* the reaction Ru(PhEt)(chd)* → Ru(PhEt)* + chd* on Ru(0001) precovered with 7.5 O per nm², 1.59 nm² cell, PhEt: ethylbenzene, chd: 1,3-cyclohexadiene: harmonic transition-state theory on r²SCAN+rVV10//rev-vdW-DF2 (remark: the same calculation in rev-vdW-DF2 missed its lab check on clean surfaces' barriers; the path may rise further; any barrier to entering the layer is left out; only an estimate, as no saddle converged; may be too fast, as any rise to the separated fragments isn't counted) log10 of the reactive sticking coefficient at 300 °C, neglecting site blocking by the layer -1.5
* H2O(ads) → OH(ads) + H(ads) on Rh(211) with 1.7 nm⁻² of preadsorbed hexafluoroacetylacetonate, 1.78 nm² cell, hfac: hexafluoroacetylacetonate: harmonic transition-state theory on rev-vdW-DF2 (remark: this method missed its lab check on clean surfaces' barriers; the layer has a lower arrangement that the search missed; counts from the reactant's rearranged layer; the search may have missed a lower arrangement of the layer; any barrier to entering the layer is left out) log10 of the reactive sticking coefficient at 300 °C, neglecting site blocking by the layer -2.4
* reaction Al(N(CH3)2)3* → Al(N(CH3)2)2* + N(CH3)2* on Al-terminated θ-CuAl2(001) precovered with 1.1 iPr-amd per nm², 1.83 nm² cell, iPr-amd: N,N'-diisopropylacetamidinate: harmonic transition-state theory on RPBE//rev-vdW-DF2 (remark: may be too fast, as any rise to the separated fragments isn't counted) log10 of the reactive sticking coefficient at 300 °C, neglecting site blocking by the layer -14.6
* reaction Mo(CH2CHCH2)Cp(CO)2* → Mo(CH2CHCH2)(CO)2* + (Cp)* on Mo(110) precovered with 1.1 (Cp) per nm², 1.75 nm² cell: harmonic transition-state theory on RPBE//rev-vdW-DF2 (remark: the saddle has no imaginary mode on a rigid slab; a lower path may have been missed; DFT didn't follow the whole path; may be too fast, as any rise to the separated fragments isn't counted) log10 of the reactive sticking coefficient at 300 °C, neglecting site blocking by the layer -7.6
* dissociation of adsorbed N2H4 into 2 adsorbed NH2 on Ir(211) at a F precoverage of 12.8 nm⁻², 1.09 nm² cell: harmonic transition-state theory on r²SCAN+rVV10//rev-vdW-DF2 (remark: the same calculation in rev-vdW-DF2 missed its lab check on clean surfaces' barriers; the layer rearranges into a higher form than its reference, and a lower one may exist; any barrier to entering the layer is left out) log10 of the reactive sticking coefficient at 300 °C, neglecting site blocking by the layer 0.0
* cleavage of SiH3N(CH3)2* into SiH2N(CH3)2* + H* on a TaSi2(10-12) slab terminated by Si and pre-covered by 7.9 CH3 per nm², 1.53 nm² cell: harmonic transition-state theory on rev-vdW-DF2 (remark: this method missed its lab check on clean surfaces' barriers; the layer has a lower arrangement that the search missed; the surface itself rearranges; may be too fast, as any rise to the separated fragments isn't counted) log10 of the reactive sticking coefficient at 300 °C, neglecting site blocking by the layer -10.3
* reaction SiHCl3* → SiHCl2* + Cl* on Si-terminated MnP-type RhSi(011) (axes b < a < c) precovered with 7.6 Cl per nm², 1.58 nm² cell: harmonic transition-state theory on RPBE//rev-vdW-DF2 (remark: the layer rearranges into a higher form than its reference, and a lower one may exist; may be too fast, as any rise to the separated fragments isn't counted) log10 of the reactive sticking coefficient at 300 °C, neglecting site blocking by the layer -35.9
* the reaction SiH3N(CH3)2* → N(CH3)2* + SiH3* on Si-terminated tetragonal MoSi2(112) precovered with 16.9 Si per nm², 1.24 nm² cell: harmonic transition-state theory on rev-vdW-DF2 (remark: this method missed its lab check on clean surfaces' barriers; the layer has a lower arrangement that the search missed; the surface itself rearranges; the layer rearranges into a lower form than its reference; may be too fast, as any rise to the separated fragments isn't counted) log10 of the reactive uptake coefficient per gas-surface collision at T = 300 °C -0.1